{"formula": "antipolar orthorhombic Hf0.5Zr0.5O2 (Pbca) with 12.5 cat.% Gd, 6.25 cat.% Ge and charge-compensating oxygen vacancies (3.12% of O sites)", "case": "fully relaxed, single Hf13Zr13Gd4Ge2O62 SQS", "xc": "r2SCAN+rVV10", "mean Bader charge of Gd [e]": 2.21, "mean Bader charge of Hf [e]": 2.72, "mean Bader charge of Zr [e]": 2.67, "mean Bader charge of Ge [e]": 2.48, "mean Bader charge of O [e]": -1.35}
{"formula": "amorphous gallium zinc oxide with an atomic Ga:Zn ratio of 1:2", "case": "Zn atom (neighbours O at 1.91, 1.95 and 2.00 Å; nearest metal Zn at 2.77 Å; 1.84 Å from the defect) at an O vacancy (charge +1; the missing O was bonded to 4 Zn; nearest metals Zn at 1.8 Å, Zn at 2.0 Å, Zn at 2.1 Å, Ga at 2.9 Å and Zn at 3.0 Å)", "xc": "r²SCAN", "remark": "not checked against measurements; a learned potential made the glass; the isotropic part lacks core polarization; this form is never the stable one in HSE06", "isotropic ⁶⁷Zn hyperfine coupling [MHz]": 136, "principal ⁶⁷Zn hyperfine value (smallest in size) [MHz]": 126, "principal ⁶⁷Zn hyperfine value (middle in size) [MHz]": 130, "principal ⁶⁷Zn hyperfine value (largest in size) [MHz]": 152}
{"formula": "B at the (21-31) twin boundary in hcp Ru", "case": "one solute atom per 0.93 nm²", "xc": "RPBE", "remark": "only its sign in r2SCAN was checked against measurements", "Rice-Wang change in the work of separation per solute atom (negative if embrittling) (solute left where the cleavage finds it) [eV]": 0.44}
{"formula": "aqueous conversion of [CoCl3(OH)(H2O)2]⁻ (octahedral, singlet) to [CoCl3(OH)(H2O)]⁻ (trigonal bipyramidal, quintet)", "case": "reaction balanced with liquid water", "xc": "PBE0-D3(BJ)/SMD//B3LYP-D4 with no outer waters", "remark": "not checked against measurements; a closed shell was kept, though an open one is lower", "standard Gibbs energy change at 25 °C [kJ/mol]": -69.3}